compound	symmetry	theory	formation energy per atom [eV atom⁻¹]	expt.
monoclinic Pb$_2$HgO$_2$F$_2$	C2/m	HSE06+D3	-1.37	-
orthorhombic Pb$_{23}$MgO$_{24}$	Amm2	HSE06+D3	-1.10	-
Mg3Co2O7	P2/c	r²SCAN	-1.89	-
orthorhombic La$_3$Mn$_4$Sn$_4$	Immm	r²SCAN	-0.56	-
tetragonal Hf$_3$SiO$_8$	I-42m	r²SCAN	-3.57	-
CuAu-ordered AgInSe$_2$	-	r²SCAN	-0.52	AgInSe2 (I-42d): formation enthalpy -241.8 kJ/mol, or -0.6265 eV/atom
Pt3Sn2Sb4	Pm	GGA-PBEsol	-0.47	-
HfNbB2	Amm2	r²SCAN	-0.84	-
orthorhombic Pd$_4$GaGe	Pnma	r²SCAN	-0.56	-
orthorhombic GdMnAl$_4$	Cmcm	r²SCAN	-0.32	-
Sc3Zr2N4	R-3m	r²SCAN	-1.87	-
cubic NaPb$_{31}$Se$_{32}$	Pm-3m	r2SCAN+rVV10	-0.68	-
CaHf4Se8	R-3m	r2SCAN+rVV10	-1.63	-
RhPdB	Pmmn	r2SCAN+rVV10	-0.30	-
Y4AgSe3	R-3m	r2SCAN+rVV10	-1.58	-
monoclinic CaPtSi	P2$_1$/c	r²SCAN	-1.05	-
Nb2Sb4O15	P21	r²SCAN	-1.79	-
K2Pb2Te3	I213	r2SCAN+rVV10	-0.79	-
orthorhombic Ag$_5$Sb	Cmmm	r2SCAN+rVV10	0.03	-
tetragonal Sr$_2$TiPt$_7$As$_3$	I-4m2	r²SCAN	-0.91	-
Nb2NiSe4	P-3m1	r2SCAN+rVV10	-0.83	-
orthorhombic U$_4$Ni$_2$C$_5$	Pmmm	r²SCAN	-0.24	-
tetragonal Ta$_2$Mn	I4/mmm	r²SCAN	-0.07	-
hexagonal Sc$_3$Hf$_2$Sb$_3$	P6$_3$/mcm	r²SCAN	-0.82	-